We ran DFT (PBEsol) on LiNaFr<sub>2</sub>S<sub>2</sub> (P-4m2) and found that its formation energy is -1.1 eV atom⁻¹.
We ran r²SCAN-L on Zr<sub>2</sub>WTaS<sub>8</sub> (P3m1) (remark: doubtful: it includes the strain energy of another functional's geometry) and found that its formation energy is -1.2 eV atom⁻¹.